Compound	Case	Method	Remark	Result
bare Nb(110)	ordered monolayer of the phosphonic acid C12H27O3P (R-PO(OH)2 → RPO3H* + ½ H2, R = dodecyl), 4.34 molecules per nm², 1 per cell	rev-vdW-DF2	this kind of calculation missed its lab check	monolayer thickness (top atom of the uncoated surface to top atom of the molecules, excluding H) 15.3 Å
Ge(110):H (1 H per top Ge)	etch step (*Ge)(*GeH)2Ge(NH2) + HF(g) → (*Ge)(*GeH)GeF(NH2) + *GeH2 (HF breaking the Ge-Ge chain bond), 1.36 nm² slab model	HSE06-D3(BJ)//r2SCAN+rVV10 with a ωB97M-V cluster correction	r2SCAN+rVV10 missed its lab check on barriers	ΔE‡ relative to the adsorbed reactants 2.53 eV; transition state energy E_TS referenced to the free reactants 1.97 eV; reverse activation energy 1.21 eV
non-crystalline In–Ga–Zn oxide with [In]:[Ga]:[Zn] = 5:1:6	Zn atom (bonded to 4 O; 3.50 Å from the defect) at an O vacancy (charge 0; the missing O was bonded to 3 In; nearest metals In at 1.5 Å, In at 2.2 Å, In at 2.6 Å, In at 3.5 Å and Zn at 3.5 Å)	HSE06 on r2SCAN geometries	such values missed their lab check; a learned potential made the glass; includes a lasting rearrangement of the glass	⁶⁷Zn NMR quadrupolar coupling parameter C_Q 16.2 MHz
amorphous Al2SiO5	reaction Al-O + HCl → Al-Cl + H-O of one molecule with one Al-O bond, at one 1.81 Å bond picked as typical, with the attacked Al bonded to 4 O, and the leaving O to 1 Si and 2 Al at angles of 112° and 122° to the bond	PBE0-D3(BJ) on r2SCAN+rVV10 geometries	barely checked against measurements; a learned potential made the glass; other bonds change too; probably about 0.2 eV too low, to judge by coupled cluster on molecules; the search is unsure in glasses with a metal	energy of the transition state with respect to the separated reactants (free molecule and glass) 1.95 eV